We ran DFT (PBEsol) on Sr2Ca2SbBiO (I4mm) (-1% uniaxial strain along [001]) and found that its volume is 27.2 Å³ per atom.